Computed values

tetragonal Ni5 Ru1 Zn4 [P4/mmm, No. 123] was studied in r2SCAN meta-GGA, where its average QTAIM charge of Ni equals -0.18 e, its average QTAIM charge of Ru equals -0.02 e and its average QTAIM charge of Zn equals 0.22 e.

Within r2SCAN meta-GGA, hexagonal Pt5 Sc1 [P6̄2m, No. 189] is found to have an ε_2^inter(0.5 eV) of 119, an ε_2^inter(0.75 eV) of 56, an ε_2^inter(1 eV) of 42, an ε_2^inter(1.25 eV) of 33, an ε_2^inter(1.5 eV) of 34 and an ε_2^inter(2 eV) of 20.

Rb3Np2PuS6 [C2/m] was studied in r²SCAN+rVV10, where its abs(m_spin) on Np (SOC) equals 3.51 μ_B, its abs(m_spin) on Pu (SOC) equals 4.61 μ_B and its net spin moment with SOC equals 12.60 μB per formula unit.

Within r²SCAN + spin-orbit coupling, monoclinic Cu2 Hg1 S2 Si1 Te2 [C2, No. 5] is found to have a VB spin splitting of 0.00 meV, a linear-in-k valence-band spin-splitting parameter of 0.27 eV Å, a conduction-band spin splitting of 0.00 meV and a k-linear conduction-band spin-splitting coefficient of 0.32 eV Å.

Within r²SCAN+rVV10, monoclinic Li3 Pa1 Te6 V2 [C2/m, No. 12] is found to have a cell volume per atom of 25.1 Å3/atom.

Within HSE06 hybrid DFT, tetragonal Am1 O12 P4 Rb2 [I4̄, No. 82] is found to have a computed smallest direct band-gap energy E_g,dir of 2.05 eV.

triclinic C₄H₆CdO₆ [P1̄, No. 2] was studied in r²SCAN+rVV10, where its elastic constant C11 equals 33.8 GPa, its elastic constant C12 equals 20.9 GPa, its elastic constant C13 equals 27.0 GPa, its elastic constant C22 equals 96.9 GPa, its elastic constant C23 equals 46.8 GPa and its elastic constant C33 equals 90.6 GPa.

Within r2SCAN meta-GGA, Ta10Ge6C [P-31m] is found to have a bulk modulus of 219 GPa.

Within r²SCAN shifted to the HSE06 gap, monoclinic Cd1 Ge1 O5 Pb1 [C2/c, No. 15] is found to have a 589 nm refractive index along an indicatrix axis inclined at 16° to a of 2.12, an index of refraction for b-polarized light (589 nm) of 2.14 and a refractive index (589 nm, 39° from c) of 2.15.

Within r2SCAN meta-GGA, orthorhombic Au2 Mg1 Pd5 [Pbam, No. 55] is found to have an ε_2^inter(0.5 eV) of 77, an ε_2^inter(0.75 eV) of 62, an ε_2^inter(1 eV) of 39, an ε_2^inter(1.25 eV) of 30, an ε_2^inter(1.5 eV) of 23 and an ε_2^inter(2 eV) of 17.

Within r2SCAN meta-GGA, orthorhombic Bi2 Nb1 Rh2 Sc1 [Pmn2₁, No. 31] is found to have an average Bader volume per Sc atom of 11.9 Å^3, an average Bader volume per Nb atom of 16.2 Å^3, an average Bader volume per Rh atom of 22.2 Å^3 and an average Bader volume per Bi atom of 27.4 Å^3.

Within r²SCAN+rVV10, C10H14N2O5 [P1] is found to have an average Bader volume per C atom of 7.4 Å^3, an average Bader volume per H atom of 5.4 Å^3, an average Bader volume per O atom of 16.1 Å^3 and an average Bader volume per N atom of 12.2 Å^3.